{"compound": "InN8ScY6", "space_group": "C2/m", "method": "SevenNet-0 (machine-learned potential)", "remark": "without LO-TO splitting", "highest Γ-point phonon frequency [cm^-1]": 546}